First-principles data

Q: What does transition-state theory on HSE06-D3(BJ)//r2SCAN+rVV10 give for butanal adsorbed on methylated a-SiO₂ (SiOCH model) with 2.8 Si-CH₃ and 1.4 OH per nm² (at a gas pressure of 10 Pa, in a 1.45 nm² simulation cell) (remark: not checked against measurements; one patch of a glass that a learned potential made; the slab may have a lower form)?
A: The log10 of the equilibrium fractional coverage by the intact molecule, ignoring reactions (250 °C) is -5.4.